Crystal & Symmetry & System & Functional & Surface energy [J/m2] \\
\hline
ThB2C & R-3m & (0001) surface & r2SCAN & 2.01 \\
tetragonal N$_5$Sc$_4$Ti & I4/mmm, no. 139 & (112) facet & r2SCAN & 1.65 \\